Crystal; Symmetry; Case; Functional; Remark; Result
ScAl₃; Pm3̄m, no. 221; randomly distributed O interstitials, 2.9 for every 100 atomic sites of the perfect crystal; PBEsol; -; "typical nearest-neighbour O–O separation 6.05 Å; typical nearest-neighbor distance from O to Sc 2.13 Å; typical nearest-neighbor distance from O to Al 1.83 Å; typical nearest-neighbour Sc–Sc separation 4.03 Å; typical nearest-neighbor distance from Sc to Al 2.84 Å; typical nearest-neighbour Al–Al separation 2.85 Å"
MoSi₂; I4/mmm, no. 139; randomly distributed O interstitials, 5.8 for every 100 atomic sites of the perfect crystal; PBEsol; -; "typical nearest-neighbour O–O separation 3.74 Å; typical nearest-neighbor distance from O to Mo 2.06 Å; typical nearest-neighbor distance from O to Si 1.78 Å; typical nearest-neighbour Mo–Mo separation 3.14 Å; typical nearest-neighbor distance from Mo to Si 2.53 Å; typical nearest-neighbour Si–Si separation 2.58 Å"
TiSi; Pnma, no. 62; randomly distributed O interstitials, 6.2 for every 100 atomic sites of the perfect crystal; PBEsol; -; "typical nearest-neighbour O–O separation 3.88 Å; typical nearest-neighbor distance from O to Si 1.71 Å; typical nearest-neighbor distance from O to Ti 1.98 Å; typical nearest-neighbour Si–Si separation 2.40 Å; typical nearest-neighbor distance from Si to Ti 2.55 Å; typical nearest-neighbour Ti–Ti separation 3.18 Å"
Pd2Si; P-62m; randomly placed interstitial O atoms, 12.2 per 100 lattice sites; PBEsol; "from only two cells; the lattice partly rebuilt itself on relaxing; a cell changed shape, which a film might not allow"; "typical nearest-neighbour O–O separation 3.06 Å; typical nearest-neighbor distance from O to Si 1.72 Å; typical nearest-neighbor distance from O to Pd 2.26 Å; typical nearest-neighbour Si–Si separation 3.14 Å; typical nearest-neighbor distance from Si to Pd 2.37 Å; typical nearest-neighbour Pd–Pd separation 2.74 Å"
Ni₂Si; Pnma, no. 62; randomly distributed O interstitials, 6.2 for every 100 atomic sites of the perfect crystal; PBEsol; -; "typical nearest-neighbour O–O separation 4.22 Å; typical nearest-neighbor distance from O to Si 1.76 Å; typical nearest-neighbor distance from O to Ni 2.06 Å; typical nearest-neighbour Si–Si separation 3.06 Å; typical nearest-neighbor distance from Si to Ni 2.26 Å; typical nearest-neighbour Ni–Ni separation 2.49 Å"